DFT results

Within HSE06 on r²SCAN geometries, 30° Shockley partials in cubic BAs (space group F-43m) (Burgers vector 1/6⟨112⟩, line along ⟨110⟩, glide plane (111), core structure: shuffle set, without the glide set's core column, dipole array with cores 16 Å apart) (remark: the same calculation in r2SCAN missed its lab check; the structures' cores lie at unlike spacings) is found to have a mean dislocation core energy difference from the lowest r2SCAN structure, averaged over As and B cores of 0.688 eV/Å.
The full screw dislocation in cubic BP (space group F-43m) (Burgers vector 1/2⟨110⟩, line along ⟨110⟩, core structure: shuffle set, in the middle of a six-membered ring, dipole array with cores 16 Å apart) was studied in DFT-r2SCAN (remark: this method missed its lab check; the lowest core is split in two, so its energy depends on the cell), where its core energy relative to the lowest-energy core structure in r2SCAN equals 0.387 eV/Å.
The full screw dislocation in cubic Si (space group Fd-3m) (Burgers vector 1/2⟨110⟩, line along ⟨110⟩, core structure: glide set, reconstructed with a double period, dipole array with cores 19 Å apart) was studied in HSE06 on r²SCAN geometries (remark: the same calculation in r2SCAN missed its lab check; the lowest core is split in two, so its energy depends on the cell), where its core energy relative to the lowest-energy core structure in r2SCAN equals 0.086 eV/Å.
Within HSE06 on r²SCAN geometries, the perfect screw dislocation in C (space group Fd-3m) (Burgers vector 1/2⟨110⟩, line along ⟨110⟩, core structure: glide set, reconstructed with a double period, dipole array with cores 12 Å apart) (remark: the same calculation in r2SCAN missed its lab check; the lowest structure's cores lie off even spacing, which raises its energy a little) is found to have a core energy relative to the lowest-energy core structure in r2SCAN of 0.182 eV/Å.
90° Shockley partials in cubic CdTe (space group F-43m) (Burgers vector 1/6⟨112⟩, line along ⟨110⟩, glide plane (111), core structure: glide set, unreconstructed, dipole array with cores 22 Å apart) was studied in dielectric-dependent r²SCAN hybrid on r²SCAN geometries (remark: the same calculation in r2SCAN missed its lab check; the cell has little or no gap, so it may not be converged; the structures' cores lie at unlike spacings), where its mean dislocation core energy difference from the lowest r2SCAN structure, averaged over Cd and Te cores equals 0.005 eV/Å.
Within HSE06 on r²SCAN geometries, 90° Shockley partials in cubic AlSb (space group F-43m) (Burgers vector 1/6⟨112⟩, line along ⟨110⟩, glide plane (111), core structure: glide set, with the single-period reconstruction, dipole array with cores 21 Å apart) (remark: the same calculation in r2SCAN missed its lab check; the cell has little or no gap, so it may not be converged; an electronic state is unsure) is found to have a mean dislocation core energy difference from the lowest r2SCAN structure, averaged over Al and Sb cores of 0.045 eV/Å.
The threading edge (a-type) dislocation in InN (space group P63mc) (Burgers vector 1/3⟨11-20⟩, line along [0001], glide plane (1-100), core structure: 4 ring, dipole array with cores 20 Å apart) was studied in HSE06 on r²SCAN geometries (remark: the same calculation in r2SCAN missed its lab check; the cell has little or no gap, so it may not be converged), where its core energy relative to the lowest-energy core structure in r2SCAN equals 0.066 eV/Å.
Within dielectric-dependent r²SCAN hybrid on r²SCAN geometries, the full screw dislocation in cubic AlAs (space group F-43m) (Burgers vector 1/2⟨110⟩, line along ⟨110⟩, core structure: glide set, reconstructed with a double period, dipole array with cores 20 Å apart) (remark: the same calculation in r2SCAN missed its lab check) is found to have a core energy relative to the lowest-energy core structure in r2SCAN of 0.033 eV/Å.
The threading dislocation of pure edge character (Burgers vector a) in hexagonal AlN (space group P63mc) (Burgers vector 1/3⟨11-20⟩, line along [0001], glide plane (1-100), core structure: 5/7 ring, dipole array with cores 18 Å apart) was studied in HSE06 on r²SCAN geometries (remark: the same calculation in r2SCAN missed its lab check; depends a little on where the elastic correction puts the line; microscopy shows another core structure; its two lowest structures tie in other cells; the structures' cores lie at unlike spacings), where its core energy relative to the lowest-energy core structure in r2SCAN equals 0.289 eV/Å.
Within dielectric-dependent r²SCAN hybrid on r²SCAN geometries, the perfect 60° dislocation in ZnSe (space group F-43m) (Burgers vector 1/2⟨110⟩, line along ⟨110⟩, glide plane (111), core structure: glide set, with a 5/7 ring and a single period, dipole array with cores 20 Å apart) (remark: the same calculation in r2SCAN missed its lab check; depends a little on where the elastic correction puts the line; the structures' cores lie at unlike spacings) is found to have a mean dislocation core energy difference from the lowest r2SCAN structure, averaged over Se and Zn cores of 0.139 eV/Å.